formula & system & functional & remark & initial mean ICOHP of intact Ge–O backbonds, surface Ge later bonded to 1 added F [eV] & ⟨ICOHP⟩ of intact Ge–O backbonds, after modification, surface Ge with 1 added F [eV] \\
\hline
fluorinated rutile GeO2(110), with 5.6 terminal F and 5.6 bridging F per nm², after replacing 0.9 O per nm² by 2 F each & 1.07 nm² cell & r2SCAN+rVV10 & a rebuilt layer, which a real surface needn't reach; from a provisional projection; sensitive to the slab's thickness & -5.27 & -5.55 \\